With HSE06 ΔSCF on r2SCAN geometries, we obtain for the Zn–vacancy complex (ZnGa–VN) in wurtzite gallium mononitride (charge +2, atom: Ga with 3 N at 1.87 Å, 2.3 Å from the defect) (remark: such values missed their lab check, which had only other elements) a core-level Ga 2p binding-energy shift (relative to the perfect crystal) of 1.76 eV.

Calculations on the Mg–vacancy complex (MgAl–VAl) in 2H-aluminium nitride (most stable configuration of each charge state) with DFT-r2SCAN (remark: the spin is unsure; not checked against measurements) yield a relaxation volume (charge 0) of 10.3 Å³, a slope of the formation energy with tensile biaxial strain in the (001) plane (charge 0) of -241 meV/%, a slope of the formation energy with tensile strain under uniaxial stress along [100] (charge 0, minimum over orientations) of -87 meV/% and a slope of the formation energy with tensile strain under uniaxial stress along [100] (charge 0, maximum over orientations) of -85 meV/%.

Calculations on a Ga atom (bonded to 5 O at 1.82 to 2.10 Å) in a-In–Ga–Zn–O with cation ratio In:Ga:Zn = 1:2:1 (quenched sample no. 1, free of defects) with r2SCAN with semicore states (remark: such values missed their lab check; a learned potential made the glass) yield a quadrupole coupling C_Q of ⁷¹Ga of -20.2 MHz.

Calculations on the gas-phase dissociative ionization e⁻ + Mo(NtBu)2(OH)2 → Mo(NtBu)(OH)2⁺ + NtBu + 2 e⁻ with PBE0-D3(BJ)//ωB97X-D3(BJ) (remark: not checked against measurements) yield a thermochemical threshold energy at 0 K of 11.16 eV.

Calculations on an O atom (in C5CrO5; bonded to C, and to Ru of the surface; one of 2 alike) of reacted Cr(CO)6 (split into C5CrO5 (on Al and Ru) and CO (on Al and Ru)) on bare RuAl(110) (coverage 1.00 per nm²) with r2SCAN ΔSCF on r2SCAN+rVV10 geometries (remark: not checked against measurements; other products may be lower) yield a core-level O 1s binding-energy shift (relative to O bonded to C in gaseous Cr(CO)6, after adding the adsorbate-free surface's work function) of -4.43 eV, an initial-state part of the O 1s shift (relative to O bonded to C in gaseous Cr(CO)6, after adding the adsorbate-free surface's work function) of -1.25 eV and a final-state (screening) part of the O 1s shift (relative to O bonded to C in gaseous Cr(CO)6, after adding the adsorbate-free surface's work function) of -3.18 eV.

With DFT-HSE06, we obtain for wurtzite GaN alloyed with Zn and Sn at 4.17% and 4.17% of the cation sites, respectively (no applied stress, one SQS realization with cell contents Ga$_{44}$Zn$_{2}$Sn$_{2}$N$_{48}$, uniformly poled (one domain)) (remark: not checked against measurements) an elastic constant C11 of 355 GPa, an elastic constant C12 of 131 GPa, an elastic constant C13 of 97 GPa, an elastic constant C33 of 386 GPa and an elastic constant C44 of 96 GPa.

Calculations on an In atom (bonded to 5 O; 3.94 Å from the defect) at interstitial H (charge -1; as H on metal; nearest metals In at 1.8 Å, In at 2.8 Å, Ga at 3.0 Å, Zn at 3.2 Å and In at 3.3 Å) in a-InGaZnO$_{4}$ at a low density of 5.24 g/cm³ with DFT-r2SCAN (remark: such values missed their lab check, which had only other elements; a learned potential made the glass; usually not the lowest form at this charge; includes a lasting rearrangement of the glass) yield a quadrupole coupling C_Q of ¹¹⁵In of -257 MHz and a field-gradient asymmetry η of 0.04.

With PBE0-D3(BJ)//ωB97X-D3(BJ), we obtain for the gas-phase dissociation MoMeCl5 → MoMeCl4 + Cl (remark: not checked against measurements) a bond dissociation energy at 0 K of 1.29 eV.

With r2SCAN ΔSCF, we obtain for the metal atom (of those within 4 Å) whose 1s level changes most at interstitial H (charge +1) in a-In–Ga–Zn–O with cation ratio In:Ga:Zn = 2:1:1 (remark: not checked against measurements; a learned potential made the glass; some sites aren't minima in HSE06; some sites include a lasting rearrangement of the glass) a scatter (1σ) of the core-level Zn 2p binding-energy shift (over 6 sites where that is Zn) of 0.21 eV.

With RPBE ΔSCF on r2SCAN+rVV10 geometries, we obtain for a surface W atom (bonded to 10 W, and to Xe of the adsorbate; level with the adsorbate-free surface's top heavy atom) beside reacted XeF2 (split into Xe (on W) and 2 × F (on W)) on bare W(110) surface (coverage = 0.88/nm2) (remark: its lab check passed, but had no case like this; other products may be lower) a core-level W 4f7/2 binding energy (from the Fermi level, calibrated to one measured line) of 31.13 eV and a core-level W 4f7/2 binding-energy shift (relative to the substrate's own line) of -0.26 eV.

With r2SCAN+rVV10, we obtain for the removal of one surface atom as SiH3(g) on Si(110), with one H on each top Si atom, after adsorbing 6.4 H per nm² (1.25 nm² cell) (remark: not checked against measurements; a rebuilt layer, which a real surface needn't reach; an upper bound) a removal energy (at the easiest site found, with any ligands taken from the surface) of 3.11 eV.

With LAK + Boltzmann transport with a constant relaxation time, we obtain for Pd$_{2}$Tl in Pnma, orthorhombic (r2SCAN cell and atomic positions, with c > a > b) (remark: the same calculation in r2SCAN missed its lab check on Hall coefficients for a constant mean free path; so anisotropic that a polycrystal's value can lie far from the mean) an ordinary weak-field Hall coefficient at 295 K (negative if electron-like) (field along a) of -0.221 ×10⁻¹⁰ m³/C, an ordinary weak-field Hall coefficient at 295 K (negative if electron-like) (field along b) of -2.22 ×10⁻¹⁰ m³/C, an ordinary weak-field Hall coefficient at 295 K (negative if electron-like) (field along c) of 2.46 ×10⁻¹⁰ m³/C and an ordinary weak-field Hall coefficient at 295 K (negative if electron-like) (averaged over directions) of 0.005 ×10⁻¹⁰ m³/C.

With DFT-PBEsol, we obtain for the band of the S-H stretch of SH2 bonded to Zn (the 6th highest in wavenumber of 6 such; one mode per cell) on zinc-blende ZnS(110) with 1 ML of H$_{2}$S (one per surface Zn), one-third dissociated into SH and H (cell area 1.2 nm²) (remark: not checked against measurements; rough, from few k-points) an infrared intensity (per cell, summed over both in-plane directions) of 4800 km/mol.

With transition-state theory on r2SCAN+rVV10, we obtain for the reaction aniline → NHPh* + H* (by N-H scission, with the H going to the surface's O) on Mo(110)-(2×1)-O (0.5 ML, threefold hollow sites) (1.12 nm² periodic slab, gas held at 10 Pa) (remark: this method missed its lab check on sticking probabilities; the product can fall back, so it assumes a further step that takes 1 s; with estimated vibrations) a log10 of the net rate per site in s⁻¹, ignoring competing reactions (150 °C) of -4.0, a log10 of the net rate per site in s⁻¹, ignoring competing reactions (250 °C) of -4.9, a log10 of the net rate per site in s⁻¹, ignoring competing reactions (350 °C) of -6.4 and a log10 of the net rate per site in s⁻¹, ignoring competing reactions (450 °C) of -7.5.

Calculations on Mo(CO)6 adsorbed on a full inhibitor layer of butanoic acid (bound by nPrCOOH + OH* → C4H7O2* + H2O; 3.4 per nm²) on amorphous SiO$_{2}$ surface bearing 4.1 OH groups per nm² (1.45 nm² supercell) with transition-state theory on rev-vdW-DF2//r2SCAN+rVV10 (remark: not checked against measurements; one patch of a glass that a learned potential made; the slab has a lower form; with estimated vibrations) yield a log10 of the rate constant of molecular desorption in s⁻¹ (150 °C) of 12.3.

Calculations on BH$_{2}$OC(CF$_{3}$)(CHC(CF$_{3}$)(O)) adsorbed on the Ir(211) surface with optB88-vdW//rev-vdW-DF2 (remark: the same calculation in rev-vdW-DF2 missed its lab check on binding energies; a bond is so stretched that an adsorbate may be little more than its pieces; some starts fell apart, so it may be short-lived) yield a harmonic free energy of adsorption at 10 Pa (200 °C) of -1.40 eV, a harmonic free energy of adsorption at 10 Pa (300 °C) of -1.11 eV and a harmonic free energy of adsorption at 10 Pa (400 °C) of -0.82 eV.

With DFT-r2SCAN, we obtain for an O atom (bonded to 2 In and 1 Ga; 3.48 Å from the defect) at an O vacancy (charge 0; the missing O was bonded to 2 In and 1 Zn; nearest metals In at 1.3 Å, In at 2.2 Å, Zn at 2.8 Å, Ga at 3.2 Å and In at 3.5 Å) in a-In–Ga–Zn–O with cation ratio In:Ga:Zn = 3:1:1 (remark: not checked against measurements; a learned potential made the glass; includes a lasting rearrangement of the glass; with the core hole its sign may differ) an initial-state O 1s binding-energy shift (relative to its element's mean in the defect-free film) of -0.18 eV and an initial-state O 1s binding-energy shift (relative to the same atom without the defect) of -0.14 eV.

With LAK, we obtain for YAu in Cmcm, orthorhombic (after r2SCAN structural relaxation, unit cell with a < c < b) a product ρλ of resistivity and mean free path (constant mean free path, along a) of 14.0 ×10⁻¹⁶ Ω m², a product ρλ of resistivity and mean free path (constant mean free path, along b) of 18.0 ×10⁻¹⁶ Ω m², a product ρλ of resistivity and mean free path (constant mean free path, along c) of 15.4 ×10⁻¹⁶ Ω m² and a product ρλ of resistivity and mean free path (constant mean free path, from the conductivity's mean over directions) of 15.6 ×10⁻¹⁶ Ω m².

With r2SCAN+rVV10//rev-vdW-DF2, we obtain for MoO₂(HBr)(NH)Br adsorbed on the Mo/N-terminated (001) surface of β-Mo₂N (remark: the same calculation in rev-vdW-DF2 missed its lab check; some starts fell apart, so it may be short-lived) a formation energy (against Mo(s), HBr(g), NH3(g), H2O(g) and H2(g)) of -5.33 eV.

With DFT-HSE06, we obtain for wurtzite AlN with 16.7% B on the cation sublattice, the B atoms filling neighboring basal planes in turn (Al$_{40}$B$_{8}$N$_{48}$ supercell, zero stress) (remark: not checked against measurements) a lattice constant a of 3.079 Å and a lattice constant c of 4.813 Å.

With CCSD(T)//ωB97X-D3(BJ), we obtain for H⁻ formation from gaseous InH$_{2}$(OH$_{2}$) by electron-induced ion-pair dissociation, leaving InH(OH$_{2}$)⁺ (remark: not checked against measurements) a thermochemical threshold energy at 0 K of 7.99 eV.

Calculations on the C40 TaSi$_{2}$(0001)/O/C40 TaSi$_{2}$(0001) junction with 6.7 O atoms/nm² (lower layer first, close-packed rows parallel) with PBEsol + Landauer transport (remark: the same calculation in r2SCAN missed its lab check on sharp joins of pure metals; an idealized interface; a lower structure may exist) yield a specific resistance of 6.18 fΩ m², a mean electron reflection probability of 68.2 % and a Landauer conductance per area of 0.1104 ×10¹⁵ S/m².

Calculations on perovskite-type SrTiO$_{3}$ with 1 Zn on the Ti sublattice and 1 vacancy on the O sublattice per 4 formula units (minimum-energy arrangement among those tried, cell and ions relaxed to zero stress, Cm, pseudocubic directions a ≤ b ≤ c, single-domain state, fixed cell, 0 K) with r2SCAN+rVV10 with PBEsol's Born charges and ε∞ (remark: this method missed its lab check; a very soft mode makes the permittivity uncertain along one axis; the cell is polar, so this may be a frozen ferroelectric's response; its symmetry isn't settled; omits the quantum motion that keeps real SrTiO3 non-polar) yield a mean static permittivity of 144, a static permittivity along a of 65.4, a static permittivity along b of 171 and a static permittivity along c of 194.

Calculations on YMgZn in P$\bar{6}$2m, hexagonal (cell and coordinates from the r²SCAN meta-GGA) with r2SCAN + spin-orbit coupling + Boltzmann transport with a constant relaxation time (remark: the same calculation in r2SCAN missed its lab check on Hall coefficients for a constant mean free path; so anisotropic that a polycrystal's value can lie far from the mean) yield an ordinary weak-field Hall coefficient at 295 K (negative if electron-like) (field along a) of 1.84 ×10⁻¹⁰ m³/C, an ordinary weak-field Hall coefficient at 295 K (negative if electron-like) (field along c) of 16.6 ×10⁻¹⁰ m³/C and an ordinary weak-field Hall coefficient at 295 K (negative if electron-like) (averaged over directions) of 6.77 ×10⁻¹⁰ m³/C.